DFT results

At the r2SCAN+rVV10 level, the band of the symmetric N-H stretch of weakly hydrogen-bonded NH2 bonded to Si (2 modes per cell) at the reacting site after the step N-H* + Hf(MeCp)2Me(OMe) → N-Hf(MeCp)2(OMe)* + CH4 on β-Si3N4(0001) with 6.0 NH2/nm² and 6.0 NH/nm² (1.5 nm² per periodic cell) (remark: such values missed their lab check in r2SCAN+rVV10; the product may have lower forms; rough for a hydrogen-bonded group) shows an anharmonic frequency (Morse estimate) of 3328 1/cm.
According to r2SCAN+rVV10, the band of the O-H stretch of weakly hydrogen-bonded OH bonded to Si (2 modes per cell) at the reacting site before the step O-H* + Mo(NtBu)2(NMe2)2 → O-Mo(NtBu)2(NMe2)* + HNMe2 on α-cristobalite SiO2(101) surface with 4.9 single silanol groups per nm² (1.6 nm² per periodic cell) (remark: such values missed their lab check in r2SCAN+rVV10; rough for a hydrogen-bonded group) has an anharmonic frequency (Morse estimate) of 3499 1/cm.
According to r2SCAN+rVV10, the band of the O-H stretch of hydrogen-bonded OH bonded to two Al (one mode per cell) at the reacting site after the step O-HfCl3* + H2O → O-HfCl2(OH)* + HCl (earlier: HfCl4 binds at O-H and loses Cl as HCl) on OH-terminated α-Al2O3(0001) with 15.3 bridging OH nm⁻² (1.4 nm² per periodic cell) (remark: such values missed their lab check in r2SCAN+rVV10; the product may have lower forms; rough for a hydrogen-bonded group) has an anharmonic frequency (Morse estimate) of 3475 1/cm.
According to r2SCAN+rVV10, the band of the O-H stretch of hydrogen-bonded OH bonded to two Hf (2 modes per cell) at the reacting site before the step O-H* + Hf(OMe)4 → O-Hf(OMe)3* + MeOH on hydroxylated monoclinic HfO2(-111), with 2.3 terminal OH and 2.3 bridging OH per nm² (1.3 nm² cell) (remark: such values missed their lab check in r2SCAN+rVV10; rough for a hydrogen-bonded group) has an anharmonic frequency (Morse estimate) of 2811 1/cm.